Simulation summary

Compound & System & Method & Remark & Result \\
\hline
polar Pca2₁ phase of ZrO2 with 12.5 cat.% Y and 12.5 cat.% Ta & unstressed, one Zr24Y4Ta4O64 SQS, uniform polarization inversion, polar → tetragonal → reversed polar & r²SCAN+rVV10 & - & volume per cation site (at the transition state) 34.31 Å³; theoretical band gap (at the transition state) 4.2 eV \\
amorphous InGaZnO4 cooled from the melt at 270 K/ps & H atom (neighbours Zn at 1.62 Å (which has 3 O), In at 1.77 Å (5 O); nearest O at 2.37 and 2.52 Å) at interstitial H (charge -1; as H on metal; nearest metals Zn at 1.6 Å, In at 1.8 Å, Ga at 2.5 Å, Zn at 3.0 Å and In at 3.2 Å) & LAK on r²SCAN geometries & such values missed their lab check, which had only other elements; a learned potential made the glass; usually not the lowest form at this charge & quadrupole coupling C_Q of ²H 0.096 MHz; field-gradient asymmetry η 0.17 \\
hydroxylated ZnO (wurtzite) (0001), 5.6 bridging OH/nm^2 & reaction O-H* + GaMe3 → O-GaMe2* + CH4 (first ligand exchange), 1.08 nm² simulation cell & ωB97M-V//r²SCAN+rVV10 & not checked against measurements; a more strongly bound state lies off this path; the polar slab has an unscreened field & adsorption energy before reaction (negative if bound) -1.41 eV \\
amorphous phase of In-Ga-Zn-O with 1:1:2 cation stoichiometry & Zn atom (bonded to 4 O; 3.01 Å from the defect) at an O vacancy holding one H (charge -1; as H on metal; the missing O was bonded to 2 Ga and 1 Zn; nearest metals Ga at 1.6 Å, Zn at 2.0 Å, In at 3.0 Å, Zn at 3.2 Å and Zn at 3.4 Å) & r2SCAN & such values missed their lab check; a learned potential made the glass; it may ionize in a larger cell; metals trap two of the electrons, and in HSE06 such forms are almost never as stable as charge +1; includes a lasting rearrangement of the glass & quadrupole coupling C_Q of ⁶⁷Zn 31.9 MHz; field-gradient asymmetry η 0.59 \\